Computed values

At the hybrid DFT (HSE06) level, aluminum-site tungsten in sapphire (aluminium oxide) (total magnetic moment 0 μB for q = -3 and 1 μB for q = -4) (remark: one charge is never the lowest (negative U); an unsure charge correction; a lower state was found; from an extrapolated curve; such values missed their lab check) shows a ΔE$_{rel}$ at q = -4, initial geometry q = -3 of 3.25 eV. At the HISS level, a hydrogen–sulfur defect pair (H$_{\mathrm{i}}$–S$_{\mathrm{O}}$) in m-hafnium dioxide (at the O site with 3 Hf neighbors (average distance 2.08 Å), spin moment 0 μB in the +3 charge state and 1 μB in the +2 charge state) (remark: it has rearranged away from the named sites; a lower electronic state was found; one charge is never the lowest (negative U); such values missed their lab check) shows a ΔE$_{rel}$ at q = +3, initial geometry q = +2 of 2.77 eV, a Huang–Rhys factor in charge state +3, starting from the geometry of charge state +2 of 46, an effective phonon energy at charge +3, +3/+2 configuration coordinate of 58 meV, a ΔE$_{rel}$ at q = +2, initial geometry q = +3 of 2.44 eV, a Huang–Rhys factor in charge state +2, starting from the geometry of charge state +3 of 75 and an effective phonon energy at charge +2, +3/+2 configuration coordinate of 30 meV.